[r2SCAN+rVV10] TiO2(110) [P4_2/mnm] on top of orthorhombic Ca2SnO4(010): work of separation = 1.53 J/m², shortest distance across = 1.79 Å, interface dipole = 2.49 eV
[r2SCAN+rVV10] Pbam Ru5Si3(110) on R-3m La2GeI2(0001) (remark: this method failed a lab check: work of separation): work of separation = 0.736 J/m²
[r2SCAN+rVV10] cubic NaBr(100) on top of cubic InAs(110): work of separation = 0.309 J/m², shortest distance across = 2.94 Å, interface dipole = -0.705 eV
[r2SCAN+rVV10] hexagonal Co(0001) on top of hexagonal Ru7B3(0001): work of separation = 4.81 J/m², shortest distance across = 2.15 Å, contact potential = -0.0948 eV